Computed values

r2SCAN+rVV10 predicts that VO2F (Cmcm, No. 63) has a frequency of the lowest-lying optic mode at the zone centre of 47 1/cm and a highest zone-centre vibrational frequency including the LO shift of 1137 1/cm.